According to LDA, Ba2CaB2Se4S2 in P-1 (remark: doubtful: it includes the strain energy of another functional's geometry) has an E_mix (ref. Ba2CaB2S6 and Ba2CaB2Se6, both C2/m) of -2.766 meV per atom.